Simulation summary

DFT (r2SCAN) predicts that cubic Y3InO (Pm-3m) has a density of 6.076 g/cm³, a mean distance to the nearest neighbour of 2.583 Å, a lattice constant a of 4.772 Å and a mean distance from the In site to its 12 nearest neighbours of 3.374 Å.